Task: estimate the DFT (PBEsol) result for Mo occupying Si sites at the (211) twin boundary of C11b MoSi2 (one antisite atom per 0.85 nm²) (remark: not checked against measurements).
Answer: ΔE_seg for the lowest-energy segregation site, bulk MoSi2 substitutional reference (negative = attractive) -3.13 eV